Task: estimate the CHGNet 0.3.0 (machine-learned potential) result for orthorhombic chromium monoboride (+0.75% [001]/[010] shear strain).
Answer: E<sub>strain</sub> 0.104 meV/atom and τ<sub>shear</sub> 0.537 GPa

Task: estimate the r²SCAN+D4 result for Cu<sub>2</sub>GaBTe<sub>4</sub> [I-4, No. 82] ([100] axis strained uniaxially by -1%).
Answer: E<sub>strain</sub> 0.493 meV/atom and σ<sub>uniaxial</sub> (tensile > 0) -0.643 GPa

Task: estimate the optB88-vdW result for Ba<sub>3</sub>Sr<sub>4</sub>O<sub>7</sub> [Immm, No. 71] (uniaxially strained by -3.6% along [001], zero transverse strain).
Answer: E<sub>strain</sub> 12.16 meV/atom and σ<sub>uniaxial</sub> (tensile > 0) -5.737 GPa

Task: estimate the SevenNet-0 (machine-learned potential) result for Ir<sub>5</sub>Ni [P4/mmm, No. 123] ((110) in-plane biaxial strain of +1%).
Answer: E<sub>strain</sub> 1.748 meV/atom and average in-plane stress (tensile positive) 1.971 GPa

Task: estimate the r²SCAN result for Ag<sub>2</sub>HgBr<sub>2</sub>I<sub>2</sub> [P1, No. 1] ((010) in-plane biaxial strain of +0.75%).
Answer: E<sub>strain</sub> 0.161 meV/atom and average in-plane stress (tensile positive) 0.099 GPa

Task: estimate the CHGNet 0.3.0 (machine-learned potential) result for K<sub>2</sub>CoF<sub>2</sub>Br<sub>2</sub> [C2/m, No. 12] ((001) in-plane biaxial strain of -1%).
Answer: E<sub>strain</sub> 0.434 meV/atom and average in-plane stress (tensile positive) -0.292 GPa

Task: estimate the GGA-PBEsol result for Cd2Ge2AsP3 [C2] (+1% uniaxial strain along [100]).
Answer: E<sub>strain</sub> 0.538 meV/atom and σ<sub>uniaxial</sub> (tensile > 0) 0.760 GPa

Task: estimate the r²SCAN result for ScAlN<sub>2</sub> [R3m, No. 160] ((0001) biaxial strain, ε<sub>∥</sub> = +3%, ε<sub>⊥</sub> = 0).
Answer: E<sub>strain</sub> 25.57 meV/atom and average in-plane stress (tensile positive) 10.53 GPa

Q: What does SevenNet-0 (machine-learned potential) give for In<sub>2</sub>SbGaAlAs<sub>5</sub> [Cm, No. 8] ([001] axis strained uniaxially by +4.5%)?
A: The E<sub>strain</sub> is 6.347 meV/atom and the σ<sub>uniaxial</sub> (tensile > 0) is 1.647 GPa.

Task: estimate the DFT-LDA result for BaAg2SiSe4 [I-42m] (+1.5% biaxial strain in the (001) plane, other dimensions held).
Answer: E<sub>strain</sub> 5.115 meV/atom and average in-plane stress (tensile positive) 2.194 GPa

Q: What does rev-vdW-DF2 give for 2H-tungsten(IV) selenide ([0001] axis strained uniaxially by -2%)?
A: The E<sub>strain</sub> is 1.557 meV/atom and the σ<sub>uniaxial</sub> (tensile > 0) is -1.177 GPa.

Task: estimate the GGA-PBEsol result for AgP2 [P21/c] (+2% biaxial strain in the (100) plane).
Answer: E<sub>strain</sub> 6.111 meV/atom and average in-plane stress (tensile positive) 2.640 GPa

Task: estimate the PET-OMat-S+D3(BJ) (machine-learned potential) result for BAlAs<sub>2</sub> [Pmm2, No. 25] ((001) biaxial strain, ε<sub>∥</sub> = +3%, ε<sub>⊥</sub> = 0).
Answer: E<sub>strain</sub> 20.66 meV/atom and average in-plane stress (tensile positive) 5.762 GPa

Q: What does GGA-PBEsol give for KAgC2 [P4/mmm] (-0.75% biaxial strain in the (110) plane)?
A: The E<sub>strain</sub> is 1.513 meV/atom and the average in-plane stress (tensile positive) is -1.405 GPa.

Task: estimate the rVV10 result for Cu<sub>2</sub>CrS<sub>4</sub> [P-42m, No. 111] ((001) in-plane biaxial strain of +2%).
Answer: E<sub>strain</sub> 5.749 meV/atom and average in-plane stress (tensile positive) 2.176 GPa

Q: What does PBEsol+SOC give for AuIn<sub>2</sub> [Fm-3m, No. 225] ([111] axis strained uniaxially by +1.6%) (remark: doubtful)?
A: The E<sub>strain</sub> is 0.763 meV/atom.